compound, space group, case, theory, result
NbMn₄P₂ (niobium manganese phosphide), "P4₂/mnm, no. 136", "(001) surface plane, 3.6 Å film", HISS, work function 3.9 eV
Sr2Cu4AsSb3, P-4m2, -, HISS, N(E) within ~0.4 eV of EF 0.238 states/eV per atom
Sc₁₂TiIn₃ intermetallic, "P4/mmm, no. 123", "Mg dopant on an In site (Mg_In) (site 1 of 2), 1 in 6", vdW-DF3-opt2, N(E) within ~0.4 eV of EF 1.452 states/eV per atom
In2AlPAs2, I-4m2, -, HSE06 hybrid DFT, heat of formation -0.4 eV atom⁻¹